Calculated properties

RPBE//r2SCAN+rVV10 run on clean tungsten (110) surface, full inhibitor layer of ethanethiol (bound by EtSH → C2H5S* + ½ H2), surface cell area 1.48 nm², 6.1 molecules nm⁻² (remark: r2SCAN+rVV10 missed its lab check on layers' densities and losses; the full layer's count is a toss-up) finished: mean ΔE_rxn per molecule = -1.25 eV, reaction energy for reinstating the most weakly bound molecule in the layer = -0.84 eV